Q: What does r2SCAN+rVV10 give for a single Ir adatom on 1.5% biaxially tensile-strained Al(111) (remark: this method missed its lab check on metal adatoms; one such structure, met by chance)?
A: The E_ads (free-atom reference) after it has entered or rearranged the surface is -8.720 eV.

Task: estimate the r2SCAN+rVV10 result for one Ru adatom at the A step of Zn(0001), the step with a square microfacet (remark: this method missed its lab check on metal adatoms; probably depends on the cell's size; one such structure, met by chance).
Answer: E_ads (free-atom reference) after it has entered or rearranged the surface -6.129 eV